| formula | space group | system | functional | remark | mean phonon-defect scattering rate from the force-constant change alone (2 THz) [ns⁻¹] | mean phonon-defect scattering rate from the force-constant change alone (3 THz) [ns⁻¹] | mean phonon-defect scattering rate from the force-constant change alone (4 THz) [ns⁻¹] | mean phonon-defect scattering rate from the force-constant change alone (6 THz) [ns⁻¹] | mean phonon-defect scattering rate from the force-constant change alone (8 THz) [ns⁻¹] | mean phonon-defect scattering rate from the force-constant change alone (12 THz) [ns⁻¹] |
|---|---|---|---|---|---|---|---|---|---|---|
| 3C-SiC | F-43m | H on C's site, charge +1, H relaxed off the site, like an interstitial beside a vacancy, no free-carrier scattering, 1e20 defects/cm³ | PBEsol (partly with r2SCAN force constants) + T-matrix and Boltzmann transport | the same calculation in r2SCAN missed its lab check on dopants that give free carriers; the defect's scattering is probably a little low; from a small supercell, whose images affect the defect strongly | 1.8 | 21 | 250 | 240 | 140 | 110 |